Computed values

ordered Ta2W0.5Mo0.5 (No. 38) | r²SCAN+SOC | density of electronic states g(E) within roughly 0.4 eV on either side of the Fermi level 0.864 states/eV per atom | formation energy referenced to the Cmmm phases of W5Mo and Ta5Mo -66.58 meV per atom
TiRuNiAl (No. 216) | r2SCAN | density of electronic states g(E) within roughly 0.2 eV on either side of the Fermi level 0.720 states/eV per atom | average Fermi velocity 3.359 10⁵ m/s
Ta2Si (No. 164) | mBEEF | cell volume per atom 16.9 Å³/atom
Al3Ni2 (No. 71), -2% biaxial strain in the (100) plane | r2SCAN | frequency of the lowest Γ-point optical mode (negative values denote imaginary frequencies) 104.6 cm⁻¹
Mn2FeRu (No. 25), at 4 GPa | r²SCAN+rVV10 | density of electronic states g(E) within roughly 0.2 eV on either side of the Fermi level 1.068 states/eV per atom | average Fermi velocity 3.418 10⁵ m/s
LaCoNiB2 (I-4m2) | PBEsol (remark: without LO-TO splitting) | highest Γ-point phonon frequency 578 cm⁻¹
Ca3Ag2Si (P4/mmm) | HSE06 (remark: without LO-TO splitting) | highest Γ-point phonon frequency 231 cm⁻¹
NbRh2Zn (No. 139) | PET-OMAD-S (machine-learned potential) | E_f -0.52 eV atom⁻¹
FeRuRhGe (No. 216) | HSE12 | net magnetization 1.25 μB per atom
Cu6MgAl (No. 187) | r2SCAN | E_f -0.12 eV atom⁻¹
La2C (No. 123) | TM | E_f 0.02 eV atom⁻¹
BaAuSi2Ge (No. 107) | SevenNet-0 (machine-learned potential) | elastic tensor component C44 14.82 GPa | Poisson's ratio (Voigt–Reuss–Hill average) 0.401 | longitudinal wave velocity of the polycrystalline aggregate 3.335 km/s | S-wave velocity of the polycrystalline material 1.355 km/s | elastic Debye temperature θD 162.9 K